Computed values

[HSE] Si on C's site near the interface of nitrided SiO2 on the polar faces of 4H-SiC, 3.8 Å into the 4H-SiC from interface 1, the Si face, (0001), of 4H-SiC against nitrided SiO2, at a site bonded to 4 Si (remark: one site in one model; this method missed its lab check): isotropic Si-29 hyperfine coupling of the atom with the most spin (charge state +1) = -3.3 MHz
[HSE] O vacancy with 2 N in place of 2 O beside it near the interface of orthorhombic HfO2(100) on amorphous SiO2, 0.3 Å from interface 1, on the orthorhombic HfO2 side (remark: one site in one model; the defect moves or rebonds away from this site; this method missed its lab check): isotropic Si-29 hyperfine coupling of the atom with the most spin (charge state -1) = -457.3 MHz